With r2SCAN meta-GGA, we obtain for AuNiSn in P-62m (-0.8% biaxial strain in the (11-20) plane) a density of states within about 0.2 eV of the Fermi level of 0.528 states/eV per atom, an energy relative to the unstrained cell of -0.076 meV/atom and a mean in-plane stress, positive in tension of 0.038 GPa.

With LDA (VWN), we obtain for Pb2HgSeTe2 in Imm2 a density of states within about 0.2 eV of the Fermi level of 0.353 states/eV per atom.